With r2SCAN meta-GGA, we obtain for an O atom (bonded to 3 In and 1 Ga at 2.10 to 2.22 Å) in amorphous In-Ga oxide (In:Ga = 2:1) (defect-free, quenched sample 5) (remark: such values missed their lab check; a learned potential made the glass) a quadrupole coupling C_Q of ¹⁷O of -2.29 MHz and a field-gradient asymmetry η of 0.80.
With HSE06 on r²SCAN geometries, we obtain for an O atom (bonded to 1 In and 3 Zn; 2.64 Å from the defect) at an O vacancy with one H 2.6 Å away (charge +1; as H on metal; the missing O was bonded to 1 In and 3 Zn; the metals nearest to the vacant site are Zn at 2.4 Å, Zn at 2.6 Å, Zn at 2.7 Å, In at 2.9 Å and Zn at 3.1 Å) in amorphous In-Zn oxide (In:Zn = 1:5) (remark: such values missed their lab check; a learned potential made the glass; includes a lasting rearrangement of the glass) a quadrupole coupling C_Q of ¹⁷O of -2.15 MHz.
Calculations on an O atom (bonded to 3 In and 1 Zn at 2.13 to 2.27 Å) in amorphous In-Zn oxide (In:Zn = 5:1) (defect-free, quenched sample 5) with r2SCAN meta-GGA (remark: such values missed their lab check; a learned potential made the glass) yield a quadrupole coupling C_Q of ¹⁷O of -2.84 MHz and a field-gradient asymmetry η of 0.38.
Calculations on an O atom (bonded to 2 In and 1 Ga; 3.37 Å from the defect) at an O vacancy holding two H (charge 0; as two H on metals; the missing O was bonded to 1 In, 1 Ga and 1 Zn; nearest metals Ga at 1.8 Å, Zn at 1.9 Å, In at 2.2 Å, Ga at 3.2 Å and Ga at 3.5 Å) in amorphous In-Ga-Zn oxide (In:Ga:Zn = 3:2:1) with HSE06 on r²SCAN geometries (remark: such values missed their lab check; a learned potential made the glass) yield a quadrupole coupling C_Q of ¹⁷O of 4.81 MHz.
With LAK on r²SCAN geometries, we obtain for an O atom (bonded to 3 Ga; to 1 In and 2 Ga without the defect; 2.97 Å from the defect) at an O vacancy holding one H (charge +1; as H on metal; the missing O was bonded to 3 Ga; nearest metals Ga at 1.7 Å, Ga at 1.9 Å, Ga at 2.2 Å, In at 3.2 Å and Ga at 3.7 Å) in non-crystalline In-Ga oxide of metal composition In:Ga = 1:2 (remark: such values missed their lab check; a learned potential made the glass; includes a lasting rearrangement of the glass) a quadrupole coupling C_Q of ¹⁷O of 4.27 MHz.
With HSE06 on r²SCAN geometries, we obtain for an O atom (bonded to 2 Ga and 1 Zn; 3.57 Å from the defect) at an O vacancy (charge +2; the missing O was bonded to 2 Ga and 1 Zn; nearest metals Ga at 1.9 Å, Ga at 2.2 Å, Zn at 2.5 Å, Ga at 3.4 Å and Ga at 3.5 Å) in non-crystalline Ga-Zn oxide of metal composition Ga:Zn = 2:1 (remark: such values missed their lab check; a learned potential made the glass) a quadrupole coupling C_Q of ¹⁷O of 5.57 MHz.
Calculations on an O atom (bonded to 2 Ga and 2 Zn at 1.87 to 2.28 Å) in amorphous Ga-Zn oxide (Ga:Zn = 1:2) (defect-free, quenched sample 6) with r2SCAN meta-GGA (remark: such values missed their lab check; a learned potential made the glass) yield a quadrupole coupling C_Q of ¹⁷O of -4.66 MHz and a field-gradient asymmetry η of 0.75.
With HSE06 on r²SCAN geometries, we obtain for an O atom (bonded to 1 In and 3 Zn at 1.95 to 2.39 Å) in amorphous In-Ga-Zn oxide (In:Ga:Zn = 2:1:3) (defect-free, quenched sample 3) (remark: such values missed their lab check; a learned potential made the glass) a quadrupole coupling C_Q of ¹⁷O of -2.37 MHz.
With HSE06 on r²SCAN geometries, we obtain for an O atom (bonded to 4 In; 2.04 Å from the defect) at an O vacancy (charge +2; the missing O was bonded to 3 In; nearest metals In at 1.9 Å, In at 2.2 Å, In at 2.5 Å, In at 3.0 Å and In at 3.2 Å) in non-crystalline In-Zn oxide of metal composition In:Zn = 2:1 (remark: such values missed their lab check; a learned potential made the glass) a quadrupole coupling C_Q of ¹⁷O of 3.14 MHz.
Calculations on an O atom (bonded to 1 Ga and 2 Zn; 2.94 Å from the defect) at interstitial H (charge -1; as a hydroxyl; nearest metals Ga at 2.3 Å, Zn at 2.5 Å, Zn at 3.0 Å, In at 3.2 Å and Zn at 3.4 Å) in a-In–Ga–Zn–O with cation ratio In:Ga:Zn = 1:3:2 with LAK on r²SCAN geometries (remark: such values missed their lab check; a learned potential made the glass; metals trap two of the electrons, and in HSE06 such forms are almost never as stable as charge +1) yield a quadrupole coupling C_Q of ¹⁷O of 4.48 MHz.
With HSE06 on r²SCAN geometries, we obtain for an O atom (bonded to 2 Ga and 1 Zn; 2.95 Å from the defect) at an O vacancy (charge 0; the missing O was bonded to 1 In, 1 Ga and 2 Zn; nearest metals Ga at 1.6 Å, Zn at 1.7 Å, In at 2.1 Å, Zn at 2.6 Å and Ga at 3.3 Å) in amorphous In-Ga-Zn oxide (In:Ga:Zn = 1:1:4) (remark: such values missed their lab check; a learned potential made the glass) a quadrupole coupling C_Q of ¹⁷O of 3.81 MHz.
With LAK on r²SCAN geometries, we obtain for an O atom (bonded to 3 Ga; 3.52 Å from the defect) at interstitial H (charge -1; as a hydroxyl; nearest metals Ga at 2.3 Å, Ga at 2.8 Å, Ga at 2.8 Å, Ga at 2.8 Å and Ga at 3.2 Å) in amorphous In-Ga oxide (In:Ga = 1:5) (remark: such values missed their lab check; a learned potential made the glass; the structure isn't a minimum in HSE06; metals trap two of the electrons, and in HSE06 such forms are almost never as stable as charge +1) a quadrupole coupling C_Q of ¹⁷O of 5.27 MHz.
With LAK on r²SCAN geometries, we obtain for an O atom (bonded to 3 In and 1 Ga; 3.27 Å from the defect) at an O vacancy (charge 0; the missing O was bonded to 3 In and 1 Zn; nearest metals In at 1.9 Å, In at 2.2 Å, Zn at 2.5 Å, In at 2.6 Å and Ga at 3.2 Å) in a-In–Ga–Zn–O with cation ratio In:Ga:Zn = 4:1:1 (remark: such values missed their lab check; a learned potential made the glass; the sign means little, as η is near 1) a quadrupole coupling C_Q of ¹⁷O of -2.00 MHz.
With r2SCAN meta-GGA, we obtain for an O atom (bonded to 4 In at 2.13 to 2.30 Å) in amorphous In-Ga-Zn oxide (In:Ga:Zn = 10:1:1) (defect-free, quenched sample 6) (remark: such values missed their lab check; a learned potential made the glass) a quadrupole coupling C_Q of ¹⁷O of -1.27 MHz and a field-gradient asymmetry η of 0.43.
With HSE06 on r²SCAN geometries, we obtain for an O atom (bonded to 2 In and 2 Ga; 3.52 Å from the defect) at an O vacancy (charge +2; the missing O was bonded to 4 In; nearest metals In at 2.2 Å, In at 2.4 Å, In at 2.6 Å, Ga at 2.7 Å and In at 2.8 Å) in a-In–Ga–Zn–O with cation ratio In:Ga:Zn = 2:3:1 (remark: such values missed their lab check; a learned potential made the glass; the sign means little, as η is near 1) a quadrupole coupling C_Q of ¹⁷O of -2.89 MHz.
With LAK on r²SCAN geometries, we obtain for an O atom (bonded to 4 In; 3.68 Å from the defect) at interstitial H (charge -1; as a hydroxyl; nearest metals In at 2.5 Å, In at 2.6 Å, In at 2.8 Å, In at 2.9 Å and In at 3.3 Å) in amorphous form of In$_2$O$_3$ (remark: such values missed their lab check; a learned potential made the glass; it may ionize in a larger cell; metals trap two of the electrons, and in HSE06 such forms are almost never as stable as charge +1; the sign means little, as η is near 1) a quadrupole coupling C_Q of ¹⁷O of -0.95 MHz.
Calculations on an O atom (bonded to 3 Ga at 1.86 to 1.90 Å) (the highest in coupling of 3 such) in non-crystalline Ga-Zn oxide of metal composition Ga:Zn = 5:1 (defect-free, melt-quenched sample 7) with HSE06 on r²SCAN geometries (remark: such values missed their lab check; a learned potential made the glass) yield a quadrupole coupling C_Q of ¹⁷O of 6.47 MHz.
With r2SCAN meta-GGA, we obtain for an O atom (bonded to 4 Zn; 3.89 Å from the defect) at interstitial H (charge -1; as H on metal; nearest metals Zn at 1.7 Å, Zn at 1.7 Å, Ga at 2.9 Å, Zn at 3.2 Å and Zn at 3.2 Å) in non-crystalline Ga-Zn oxide of metal composition Ga:Zn = 1:5 (remark: such values missed their lab check; a learned potential made the glass; usually not the lowest form at this charge) a quadrupole coupling C_Q of ¹⁷O of -1.69 MHz and a field-gradient asymmetry η of 0.50.
Calculations on an O atom (bonded to 1 In, 1 Ga and 1 Zn; 2.57 Å from the defect) at interstitial H (charge +1; as a hydroxyl; nearest metals Ga at 2.4 Å, Ga at 2.6 Å, In at 2.6 Å, Zn at 2.8 Å and In at 3.3 Å) in a-In–Ga–Zn–O with cation ratio In:Ga:Zn = 1:4:1 with r2SCAN meta-GGA (remark: such values missed their lab check; a learned potential made the glass; includes a lasting rearrangement of the glass) yield a quadrupole coupling C_Q of ¹⁷O of -4.30 MHz and a field-gradient asymmetry η of 0.68.
With r2SCAN meta-GGA, we obtain for an O atom (bonded to 2 Ga and 2 Zn; 2.51 Å from the defect) at interstitial H (charge -1; as H on metal; nearest metals Zn at 1.7 Å, Ga at 1.8 Å, Zn at 2.6 Å, Ga at 2.7 Å and Zn at 2.7 Å) in amorphous Ga-Zn oxide (Ga:Zn = 1:1) (remark: such values missed their lab check; a learned potential made the glass; usually not the lowest form at this charge) a quadrupole coupling C_Q of ¹⁷O of 3.21 MHz and a field-gradient asymmetry η of 0.62.
Calculations on an O atom (bonded to 4 Zn at 1.95 to 2.10 Å) in non-crystalline In-Zn oxide of metal composition In:Zn = 1:2 (defect-free, melt-quenched sample 6) with r2SCAN meta-GGA (remark: such values missed their lab check; a learned potential made the glass) yield a quadrupole coupling C_Q of ¹⁷O of 1.98 MHz and a field-gradient asymmetry η of 0.55.
With r2SCAN meta-GGA, we obtain for an O atom (bonded to 1 In, 1 Ga and 2 Zn at 1.86 to 2.25 Å) in amorphous In-Ga-Zn oxide (In:Ga:Zn = 2:1:2) (defect-free, quenched sample 7) (remark: such values missed their lab check; a learned potential made the glass) a quadrupole coupling C_Q of ¹⁷O of 1.65 MHz and a field-gradient asymmetry η of 0.51.
Calculations on an O atom (bonded to 1 In and 2 Ga; 3.14 Å from the defect) at an O vacancy holding one H (charge -1; as H on metal; the missing O was bonded to 2 Ga and 1 Zn; nearest metals Ga at 1.5 Å, Ga at 1.5 Å, Zn at 2.0 Å, Zn at 3.8 Å and In at 3.8 Å) in amorphous form of InGaZnO$_4$ with HSE06 on r²SCAN geometries (remark: such values missed their lab check; a learned potential made the glass; metals trap two of the electrons, and in HSE06 such forms are almost never as stable as charge +1) yield a quadrupole coupling C_Q of ¹⁷O of 5.91 MHz.
With LAK on r²SCAN geometries, we obtain for an O atom (bonded to 1 In and 3 Zn; 3.64 Å from the defect) at interstitial H (charge +1; as a hydroxyl; nearest metals Zn at 2.4 Å, Zn at 2.4 Å, Zn at 2.5 Å, Zn at 2.5 Å and In at 3.0 Å) in amorphous In-Zn oxide (In:Zn = 1:3) (remark: such values missed their lab check; a learned potential made the glass; includes a lasting rearrangement of the glass; the sign means little, as η is near 1) a quadrupole coupling C_Q of ¹⁷O of 1.60 MHz.
Calculations on an O atom (bonded to 3 In and 1 Zn; 3.64 Å from the defect) at an O vacancy (charge +2; the missing O was bonded to 2 In and 2 Zn; nearest metals Zn at 2.4 Å, In at 2.6 Å, Zn at 2.6 Å, In at 2.7 Å and In at 3.3 Å) in a-In–Ga–Zn–O with cation ratio In:Ga:Zn = 5:1:3 with r2SCAN meta-GGA (remark: such values missed their lab check; a learned potential made the glass; includes a lasting rearrangement of the glass; the sign means little, as η is near 1) yield a quadrupole coupling C_Q of ¹⁷O of 3.53 MHz and a field-gradient asymmetry η of 0.90.
Calculations on an O atom (bonded to 1 In, 1 Ga and 2 Zn; to 1 In, 1 Ga and 1 Zn without the defect; 2.88 Å from the defect) at an O vacancy with one H 3.3 Å away (charge -1; as H on metal; the missing O was bonded to 2 Ga and 1 Zn; the metals nearest to the vacant site are In at 1.5 Å, Ga at 1.8 Å, Zn at 2.1 Å, In at 3.2 Å and Ga at 3.3 Å) in a-In–Ga–Zn–O with cation ratio In:Ga:Zn = 1:2:1 with LAK on r²SCAN geometries (remark: such values missed their lab check; a learned potential made the glass; metals trap two of the electrons, and in HSE06 such forms are almost never as stable as charge +1) yield a quadrupole coupling C_Q of ¹⁷O of -2.35 MHz.
Calculations on an O atom (bonded to 3 In and 1 Zn; 2.99 Å from the defect) at an O vacancy with one H 2.7 Å away (charge -1; as H on metal; the missing O was bonded to 2 In and 1 Ga; the metals nearest to the vacant site are In at 1.5 Å, Ga at 1.7 Å, In at 2.9 Å, Zn at 3.2 Å and In at 3.3 Å) in a-In–Ga–Zn–O with cation ratio In:Ga:Zn = 3:1:1 with LAK on r²SCAN geometries (remark: such values missed their lab check; a learned potential made the glass; metals trap two of the electrons, and in HSE06 such forms are almost never as stable as charge +1; includes a lasting rearrangement of the glass) yield a quadrupole coupling C_Q of ¹⁷O of -3.43 MHz.
Calculations on an O atom (bonded to 4 Zn at 1.91 to 2.00 Å) in amorphous In-Ga-Zn oxide (In:Ga:Zn = 5:1:6) (defect-free, quenched sample 7) with HSE06 on r²SCAN geometries (remark: such values missed their lab check; a learned potential made the glass) yield a quadrupole coupling C_Q of ¹⁷O of -2.15 MHz.
With r2SCAN meta-GGA, we obtain for an O atom (bonded to 4 In at 2.13 to 2.31 Å) in non-crystalline In-Ga oxide of metal composition In:Ga = 3:1 (defect-free, melt-quenched sample 7) (remark: such values missed their lab check; a learned potential made the glass; the sign means little, as η is near 1) a quadrupole coupling C_Q of ¹⁷O of -1.90 MHz and a field-gradient asymmetry η of 0.94.